Calculated properties

With r²SCAN+rVV10, we obtain for Ag3TiSe4 (#215) a density of electronic states at ε_F of 0.61 per eV per atom.

With r2SCAN, we obtain for Pd2Au5Al (#55) a density of electronic states at ε_F of 0.26 per eV per atom.

Calculations on CoGaAl (#62) with r2SCAN yield a density of electronic states at ε_F of 0.44 per eV per atom.

Calculations on Y3Cu2 (#65) with r2SCAN yield a density of electronic states at ε_F of 0.82 per eV per atom.